Simulation summary

[PET-OMAD-S (machine-learned potential)] NbSi₂C₃ (I4̄m2): elastic constant C44 = 54.52 GPa, Poisson's ratio (Hill average) = 0.339, longitudinal speed of sound in a polycrystal = 8.238 km/s, transverse speed of sound in a polycrystal = 4.067 km/s, elastic Debye temperature = 601.1 K